At the GGA-PBEsol level, a single Mn_ad on bare, dimerized Si(100) (buckled, p(2×2)) (remark: the same calculation in r2SCAN+rVV10 missed its lab check on barriers; the adatom is metastable, as it's lower once it enters or rearranges the surface; it may sink or react before it hops; probably depends on the cell's size; assumes that the spin changes freely along the path; functionals disagree on its spin) shows a lowest hopping diffusion barrier of 0.788 eV and an Ea for hopping along the second-fastest diffusion direction of 0.842 eV.
According to r2SCAN+rVV10, one Au adatom on strained Cu(100) (εxx = εyy = +1.5%) (remark: not checked against measurements) has a lowest hopping diffusion barrier of 0.636 eV and a surface exchange barrier of 0.793 eV.
According to GGA-PBEsol, a lone Ti ad-atom on Au(111) (remark: the same calculation in r2SCAN+rVV10 missed its lab check on barriers; the adatom is metastable, as it's lower once it enters or rearranges the surface) has a lowest hopping diffusion barrier of 0.064 eV and a surface exchange barrier of 0.451 eV.